Task: estimate the SevenNet-0 (machine-learned potential) result for Al7 Mo6 [R$\bar{3}$m] (+1.6% uniaxial strain along [11-20], other dimensions held).
Answer: energy relative to the unstrained structure 0.760 meV per atom and stress along the uniaxial loading direction (positive for tension) 2.591 GPa

Task: estimate the MACE-MPA-0 (machine-learned potential) result for CaGa2Si2O8 [P-3c1] (remark: without LO-TO splitting).
Answer: highest phonon wavenumber at q = 0 (without LO–TO splitting) 1145 cm-1

Q: What does PBEsol give for Fe1 Nb1 O6 Pb2 [P4/mmm] (+1.5% biaxial strain in the (100) plane, other dimensions held)?
A: The magnetic moment is 0.37 μB/atom.

Q: What does PBE give for a sheet of S2 W1 (+1.6% biaxial strain in its plane)?
A: The softest optical mode frequency at q = 0 (negative if unstable) is 282.4 cm-1.

Q: What does PBEsol give for Ti3Cr2N5 [C2/m] (-0.8% biaxial strain in the (010) plane)?
A: The lattice parameter a is 9.166 Å, the unit cell dimension b is 4.183 Å, the lattice constant c is 6.481 Å, the ρ is 5.967 g/cc, the mean nearest-neighbour (NN) spacing is 2.033 Å and the shortest Ti–X distance (X in the first shell) is 2.029 Å.

Task: estimate the r2SCAN result for a sheet of Mo1 S1 Se1 (+3% biaxial strain in its plane).
Answer: mean nearest-neighbour (NN) spacing 2.475 Å, thickness between the outermost atoms 3.145 Å, shortest S–X distance (X in the first shell) 2.440 Å and longest S bond length in the first coordination shell 2.440 Å

Q: What does r²SCAN+D3(BJ) give for alpha-SnO [P4/nmm] (+1% biaxial strain in the (001) plane)?
A: The strain perpendicular to the (001) plane is -0.729 %.

Task: estimate the r2SCAN result for TiMo3N4 [P2/m] (-1.6% biaxial strain in the (100) plane).
Answer: lattice parameter a 4.994 Å, unit cell dimension b 2.813 Å, lattice constant c 5.532 Å, ρ 8.371 g/cc, mean nearest-neighbour (NN) spacing 2.133 Å and shortest N–X distance (X in the first shell) 2.114 Å